First-principles data

Q: What does SevenNet-0 (machine-learned potential) give for RhCo2Ni (P3m1)?
A: The atomic volume is 11.9 Å^3/atom.

Task: estimate the r2SCAN result for a (110)-oriented intermetallic MgLa3Al2 surface (P4/mmm, no. 123) (5.3 Å slab).
Answer: nearest-neighbor distance averaged over all atoms 3.180 Å, film thickness t from the outermost nuclear positions 3.608 Å and minimum distance between any two atoms 3.139 Å

Q: What does mBEEF give for a (110)-oriented intermetallic MgHfCuZn surface (F-43m, no. 216) (9.0 Å slab)?
A: The D(E) averaged from about 0.2 eV below to about 0.2 eV above EF is 0.522 states/eV per atom.

Q: What does LDA give for a (10-10)-oriented intermetallic MgScCu2 surface (P63/mmc, no. 194) (11.4 Å slab)?
A: The D(E) averaged from about 0.2 eV below to about 0.2 eV above EF is 0.760 states/eV per atom.

Q: What does PBEsol give for Ni substituting for Pd in Ca2Pd2Cu (C2/m) (1 in 12) (remark: doubtful: it relaxed to a cell whose proportions differ from the given one's by over 8%)?
A: The D(E) averaged from about 0.4 eV below to about 0.4 eV above EF is 0.385 states/eV per atom.

Q: What does PBEsol+D3(BJ) give for the (100) surface plane of tin germanide SnGe2 (C2/m, no. 12) (hydrogen-terminated film, 12.6 Å thick)?
A: The conduction band minimum below the vacuum level is 3.90 eV.

Task: estimate the PBEsol result for the (100) surface plane of calcium manganese fluoride CaMnF6 (C2/m, no. 12) (7.8 Å slab).
Answer: magnetization M 0.38 μB/atom

Task: estimate the PBEsol result for a (001)-oriented copper(II) hexafluorozirconate surface (C2/m, no. 12) (4.1 Å slab).
Answer: maximum atom-resolved spin moment 0.738 Bohr magnetons

Q: What does PBEsol give for HgSbAs (R3m, no. 160)?
A: The D(E) averaged from about 0.2 eV below to about 0.2 eV above EF is 0.294 states/eV per atom, the mean Fermi speed is 7.913 10⁵ m/s, the G_VRH is 13.34 GPa, the E_VRH is 34.60 GPa, the c11 is 58.65 GPa and the c12 is 27.29 GPa.

Task: estimate the PBEsol result for intermetallic FeMn2CoNi8 (P-31m, no. 162).
Answer: c13 96.30 GPa, c33 405.1 GPa, c44 82.38 GPa, maximum phonon frequency at Γ (simulation cell) 303.3 cm⁻¹, maximum atom-resolved spin moment 2.766 Bohr magnetons and Poisson's ratio (Voigt–Reuss–Hill average) 0.280

Q: What does HSE06 give for the Nb_Ti defect in titanium disulphide (I41/amd, no. 141) (1 out of 8)?
A: The calculated HOMO-LUMO energy gap ΔEHL is 0.000 eV.

Task: estimate the r2SCAN result for disodium peroxide (P63/mmc, no. 194).
Answer: lattice constant a 3.680 Å and cell length c 8.320 Å